ScF3(100) surface at a six-coordinate site, reaction Sc* + 3 F* + 2 SiCl4(g) → Sc vacancy + ScFCl2(g) + 2 SiFCl3(g) at a top Sc atom (originally bonded to 6 F), lateral cell area of 1.62 nm² / ωB97M-V//r2SCAN+rVV10 (remark: r2SCAN+rVV10 missed its lab check on which materials etch; includes a rearrangement of the surface; the vacancy's form may be peculiar to r2SCAN+rVV10) / energy of the overall reaction per atom removed 3.79 eV
amorphous HfO2 with 6.7×10¹⁴ F atoms/cm², reaction Hf* + 4 F* + 2 Al(CH3)3(g) → Hf vacancy + HfF2(CH3)2(g) + 2 AlF(CH3)2(g) at a top Hf atom (originally bonded to 5 F and 1 O), lateral cell area of 1.19 nm² / ωB97M-V//r2SCAN+rVV10 (remark: r2SCAN+rVV10 missed its lab check on which materials etch; one patch of a glass that a learned potential made; the surface is metastable, as it has a lower form) / energy of the overall reaction per atom removed 4.82 eV
YF3(s) (Pnma), etch reaction YF3(s) + 3 HNMe2(g) → Y(NMe2)3(g) + 3 HF(g) / rev-vdW-DF2//r2SCAN+rVV10 (remark: only r2SCAN+rVV10 has a lab check's verdict) / energy of the overall reaction per atom removed 8.36 eV
a-ZrF4, reaction Zr* + 4 F* + 2 Al(CH3)3(g) → Zr vacancy + ZrF2(CH3)2(g) + 2 AlF(CH3)2(g) at a top Zr atom (originally bonded to 6 F), lateral cell area of 1.39 nm² / RPBE//r2SCAN+rVV10 (remark: r2SCAN+rVV10 missed its lab check on which materials etch; one site of one small amorphous model) / energy of the overall reaction per atom removed 1.96 eV
fluorinated wurtzite ZnO(10-10), with 11.9 F per nm², reaction Zn* + 2 F* + TMEDA(g) → Zn vacancy + ZnF2(TMEDA)(g) (TMEDA = tetramethylethylenediamine) at a top Zn atom (originally bonded to 4 F and 1 O), 1.34 nm² cell / RPBE//r2SCAN+rVV10 (remark: not checked against measurements; the surface is metastable, as it has a lower form) / energy of the overall reaction per atom removed 0.32 eV
β-ZrF4(100) + 1 ZrF4 unit, reaction Zr* + 4 F* + 3 HCl(g) → ZrFCl3(g) + 3 HF(g) at the added Zr atom (originally bonded to 6 F), lateral cell area of 1.54 nm² / HSE06-D3(BJ)//r2SCAN+rVV10 (remark: r2SCAN+rVV10 missed its lab check on which materials etch) / energy of the overall reaction per atom removed 2.06 eV
fluorinated α-Al2O3(0001), θ(F) = 15.3 nm⁻², reaction Al* + 3 F* + SiI4(g) → Al vacancy + AlF2I(g) + SiFI3(g) at a top Al atom (originally bonded to 3 O and 3 F), lateral cell area of 1.37 nm² / RPBE//r2SCAN+rVV10 (remark: r2SCAN+rVV10 missed its lab check on which materials etch) / energy of the overall reaction per atom removed 2.24 eV
pristine rutile TiO2(110), reaction Ti* + 4 CF3COOH(g) → Ti vacancy holding 4 H + Ti(CF3COO)4(g) at a top Ti atom (originally bonded to 5 O), lateral cell area of 1.15 nm² / rev-vdW-DF2//r2SCAN+rVV10 (remark: r2SCAN+rVV10 missed its lab check on which materials etch; sensitive to the slab's thickness) / energy of the overall reaction per atom removed -0.73 eV
HfF4(100), reaction Hf* + 4 F* + Sn(acac)2(g) → Hf vacancy + HfF3(acac)(g) + SnF(acac)(g) at a top Hf atom (originally bonded to 6 F), lateral cell area of 1.52 nm² / HSE06-D3(BJ)//r2SCAN+rVV10 (remark: r2SCAN+rVV10 missed its lab check on which materials etch) / energy of the overall reaction per atom removed 2.70 eV
NiCl2(10-14), reaction Ni* + 2 Cl* + 2 CO(g) → Ni vacancy + NiCl2(CO)2(g) at a top Ni atom (originally bonded to 5 Cl), lateral cell area of 1.44 nm² / rev-vdW-DF2//r2SCAN+rVV10 (remark: not checked against measurements) / energy of the overall reaction per atom removed 0.45 eV
adatom on Ir(111), reaction Ir* + 2 HCl(g) + 2 CO(g) → IrCl2(CO)2(g) + H2(g) at the added Ir atom (originally bonded to 3 Ir), lateral cell area of 1.59 nm² / RPBE//r2SCAN+rVV10 (remark: not checked against measurements; a structure isn't fully relaxed; its electronic state is in doubt) / energy of the overall reaction per atom removed -2.34 eV
GaF3(01-12) surface at a six-coordinate site, reaction Ga* + 3 F* + 2 SiCl4(g) → Ga vacancy + GaFCl2(g) + 2 SiFCl3(g) at a top Ga atom (originally bonded to 6 F), lateral cell area of 2.01 nm² / ωB97M-V//r2SCAN+rVV10 (remark: r2SCAN+rVV10 missed its lab check on which materials etch) / energy of the overall reaction per atom removed 2.52 eV
adatom on Mo(110), reaction Mo* + 5 CO(g) → Mo(CO)5(g) at the added Mo atom (originally bonded to 4 Mo), lateral cell area of 1.75 nm² / rev-vdW-DF2//r2SCAN+rVV10 (remark: not checked against measurements) / energy of the overall reaction per atom removed -4.15 eV
AgCl(100), reaction Ag* + Cl* + HNMe2(g) → Ag vacancy + Ag(NMe2)(g) + HCl(g) at a top Ag atom (originally bonded to 4 Cl), lateral cell area of 1.81 nm² / r2SCAN+rVV10 (remark: this method missed its lab check on which materials etch; the whole slab distorted, so it may not be the real surface) / energy of the overall reaction per atom removed 4.69 eV
MgF2(110), reaction Mg* + 2 F* + 2 NH3(g) → Mg vacancy + MgF2(NH3)2(g) at a top Mg atom (originally bonded to 5 F), lateral cell area of 1.58 nm² / rev-vdW-DF2//r2SCAN+rVV10 (remark: not checked against measurements) / energy of the overall reaction per atom removed 3.33 eV
fluorine-terminated bixbyite-type In2O3(111) with a F surface density of 3.4 nm⁻², reaction In* + 3 F* + 2 Ga(NMe2)3(g) → In vacancy + InF(NMe2)2(g) + 2 GaF(NMe2)2(g) at a top In atom (originally bonded to 3 O and 3 F), lateral cell area of 1.78 nm² / rev-vdW-DF2//r2SCAN+rVV10 (remark: r2SCAN+rVV10 missed its lab check on which materials etch) / energy of the overall reaction per atom removed 4.98 eV